Computed values

Formula	System	Theory	Remark	Result
Na-substituted ZnTe (F-43m, Zn-site dopant fraction 6.25%, dopant concentration 1.1×10²¹ cm⁻³)	ordered doping with neutral centers, lattice parameters constrained to undoped r2SCAN+rVV10 values, excluding spin-orbit coupling	TASK on r2SCAN geometries	not checked against measurements	ΔE_VBM (doped minus undoped, host cores aligned) 0.114 eV; unfolded weight at the valence band edge E_v 94 %; Na character of the VBM 0.1 %; ΔE_C on doping (host-core aligned) 0.155 eV; CBM spectral weight 86 %; Na contribution to the conduction band minimum 0.0 %
S-doped BAs (F-43m, 5.7×10²⁰ cm⁻³, 1.56% of As sites substituted)	periodically doped with neutral impurities, r2SCAN cell parameters from before doping, excluding SOC	HSE06 on r2SCAN geometries	not checked against measurements	ΔE_VBM (doped minus undoped, host cores aligned) -0.039 eV; unfolded weight at the valence band edge E_v 99 %; S character of the VBM 0.4 %; ΔE_C on doping (host-core aligned) -0.079 eV; CBM spectral weight 96 %; S contribution to the conduction band minimum 3.3 %
In2O3 (Ia-3) doped with yttrium to 4.8×10²⁰ cm⁻³ (1.56% of the indium sites)	periodically repeated neutral dopants, site with 6 O neighbors and point symmetry 2, r2SCAN lattice constants of the pristine host, no SOC	LAK on r2SCAN geometries	not checked against measurements; another form is close in energy, and other methods may prefer it	ΔE_VBM (doped minus undoped, host cores aligned) -0.007 eV; unfolded weight at the valence band edge E_v 98 %; Y character of the VBM 0.0 %; ΔE_C on doping (host-core aligned) 0.048 eV; CBM spectral weight 98 %; Y contribution to the conduction band minimum 0.3 %
InGaZnO4 (R3m) with Sb on 11.1% of the Zn sites (1.4×10²¹ cm⁻³)	crystal with Ga and Zn in separate layers, periodic array of neutral dopants, at the undoped r2SCAN lattice, site symmetry m, no spin-orbit coupling	LAK on r2SCAN geometries	not checked against measurements; another form is close in energy, and other methods may prefer it	ΔE_VBM (doped minus undoped, host cores aligned) -0.160 eV; unfolded weight at the valence band edge E_v 78 %; Sb character of the VBM 0.3 %; ΔE_C on doping (host-core aligned) 0.551 eV; CBM spectral weight 57 %; Sb contribution to the conduction band minimum 14 %
C-doped AlAs (F-43m, 6.8×10²⁰ cm⁻³, 3.12% of Al sites substituted)	periodically doped with neutral impurities, r2SCAN cell parameters from before doping, excluding SOC	TASK on r2SCAN geometries	not checked against measurements	ΔE_VBM (doped minus undoped, host cores aligned) 0.034 eV; unfolded weight at the valence band edge E_v 98 %; C character of the VBM 0.5 %; valence band edge spin splitting (minority minus majority) 0.018 eV; ΔE_C on doping (host-core aligned) -0.028 eV; CBM spectral weight 91 %
Cl-doped wurtzite CdSe (P6₃mc) with Cl on 2.78% of the Se sites (4.9×10²⁰ cm⁻³)	ordered doping with neutral centers, lattice parameters constrained to undoped r2SCAN+rVV10 values, excluding spin-orbit coupling	TASK on r2SCAN geometries	not checked against measurements	ΔE_VBM (doped minus undoped, host cores aligned) -0.034 eV; unfolded weight at the valence band edge E_v 94 %; Cl character of the VBM 0.2 %; ΔE_C on doping (host-core aligned) -0.082 eV; CBM spectral weight 99 %; Cl contribution to the conduction band minimum 0.8 %
Sn-doped InSb (F-43m, 4.5×10²⁰ cm⁻³, 3.12% of In sites substituted)	ordered doping with neutral centers, lattice parameters constrained to undoped r2SCAN+rVV10 values, excluding spin-orbit coupling	DFT (r2SCAN)	not checked against measurements	ΔE_VBM (doped minus undoped, host cores aligned) -0.036 eV; unfolded weight at the valence band edge E_v 100 %; Sn character of the VBM 0.5 %; ΔE_C on doping (host-core aligned) -0.103 eV; CBM spectral weight 94 %; Sn contribution to the conduction band minimum 3.0 %
Bi-doped AlN (P63mc, 2.78% of N sites substituted, 1.3×10²¹ cm⁻³)	periodically doped with neutral impurities, r2SCAN cell parameters from before doping, excluding SOC	HSE06 on r2SCAN geometries	not checked against measurements	ΔE_VBM (doped minus undoped, host cores aligned) -0.167 eV; unfolded weight at the valence band edge E_v 86 %; Bi character of the VBM 1.1 %; ΔE_C on doping (host-core aligned) -0.122 eV; CBM spectral weight 84 %; Bi contribution to the conduction band minimum 0.9 %
Zn2SnO4 (P4122) with W on 12.5% of the Sn sites (1.5×10²¹ cm⁻³)	periodic array of neutral dopants, at the undoped r2SCAN lattice, no spin-orbit coupling	TASK on r2SCAN geometries	not checked against measurements	ΔE_VBM (doped minus undoped, host cores aligned) -0.010 eV; unfolded weight at the valence band edge E_v 98 %; W character of the VBM 0.2 %; valence band edge spin splitting (minority minus majority) 0.009 eV; ΔE_C on doping (host-core aligned) 0.143 eV; CBM spectral weight 89 %
Zn2SnO4 (P4122) with Ta at 3.1×10²¹ cm⁻³ on 12.5% of Zn sites	periodically repeated neutral dopants, site with 6 O neighbors and point symmetry 1, r2SCAN lattice constants of the pristine host, no SOC	HSE06 on r2SCAN geometries	not checked against measurements	ΔE_VBM (doped minus undoped, host cores aligned) -0.096 eV; unfolded weight at the valence band edge E_v 65 %; Ta character of the VBM 0.4 %; valence band edge spin splitting (minority minus majority) 0.023 eV
Te-doped AlSb (F-43m, 5.4×10²⁰ cm⁻³, 3.12% of Sb sites substituted)	ordered doping with neutral centers, lattice parameters constrained to undoped r2SCAN+rVV10 values, excluding spin-orbit coupling	DFT (r2SCAN)	not checked against measurements	ΔE_VBM (doped minus undoped, host cores aligned) -0.055 eV; unfolded weight at the valence band edge E_v 99 %; Te character of the VBM 1.4 %; ΔE_C on doping (host-core aligned) -0.052 eV; CBM spectral weight 94 %; Te contribution to the conduction band minimum 4.3 %
Sn-doped AlN (P63mc, 2.78% of Al sites substituted, 1.3×10²¹ cm⁻³)	periodically doped with neutral impurities, r2SCAN cell parameters from before doping, excluding SOC	DFT (r2SCAN)	not checked against measurements	ΔE_VBM (doped minus undoped, host cores aligned) -0.012 eV; unfolded weight at the valence band edge E_v 92 %; Sn character of the VBM 1.2 %; valence band edge spin splitting (minority minus majority) 0.042 eV
wurtzite CdSe (P63mc) with Al on 6.25% of the Cd sites (1.1×10²¹ cm⁻³)	periodic array of neutral dopants, at the undoped r2SCAN+rVV10 lattice, no spin-orbit coupling	TASK on r2SCAN geometries	not checked against measurements	ΔE_VBM (doped minus undoped, host cores aligned) -0.064 eV; unfolded weight at the valence band edge E_v 82 %; Al character of the VBM 0.1 %; ΔE_C on doping (host-core aligned) -0.184 eV; CBM spectral weight 97 %; Al contribution to the conduction band minimum 3.4 %
MgZnO2 (Pmc2₁) with Si replacing 3.12% of the Zn atoms, a dopant density of 6.6×10²⁰ cm⁻³	ordered alloy, periodically repeated neutral dopants, lattice constants fixed at the undoped r2SCAN values, no SOC	DFT (r2SCAN)	not checked against measurements	ΔE_VBM (doped minus undoped, host cores aligned) 0.013 eV; unfolded weight at the valence band edge E_v 89 %; Si character of the VBM 0.0 %; ΔE_C on doping (host-core aligned) -0.088 eV; CBM spectral weight 98 %; Si contribution to the conduction band minimum 0.7 %
InGaZnO4 (space group R3m) with 6.25% La substitution on the Ga sublattice (7.7×10²⁰ cm⁻³)	crystal with separate Ga and Zn layers, neutral dopants in a periodic supercell, undoped r2SCAN lattice parameters, without SOC	TASK on r2SCAN geometries	not checked against measurements	ΔE_VBM (doped minus undoped, host cores aligned) 0.019 eV; unfolded weight at the valence band edge E_v 96 %; La character of the VBM 0.1 %; ΔE_C on doping (host-core aligned) 0.093 eV; CBM spectral weight 94 %; La contribution to the conduction band minimum 0.5 %
MoS2 (2H polytype, P63/mmc) containing 7.7×10²⁰ Cl atoms per cm³ on 2.08% of its S lattice sites	no SOC, bulk layered, periodic neutral dopants at the undoped r2SCAN+rVV10 lattice constants, m site	r2SCAN on r2SCAN+rVV10 geometries	not checked against measurements; another form is close in energy, and other methods may prefer it	ΔE_VBM (doped minus undoped, host cores aligned) -0.016 eV; unfolded weight at the valence band edge E_v 98 %; Cl character of the VBM 0.2 %; valence band edge spin splitting (minority minus majority) 0.020 eV; ΔE_C on doping (host-core aligned) -0.055 eV; CBM spectral weight 87 %